## CuAu-type GaInAs2, gallium–arsenic divacancy, In and Ga in alternate (001) planes (the real alloy is mostly random), charge 0, atom: In with 3 As at 2.58 to 2.59 Å, 3.1 Å from the defect
PBEsol ΔSCF on r2SCAN geometries results
remark: such values missed their lab check, which had only other elements; one k-point can split like atoms by about 0.3 eV; less sure, as charge may have moved towards the hole
In 3d core-level binding energy shift from the defect-free crystal: 0.57 eV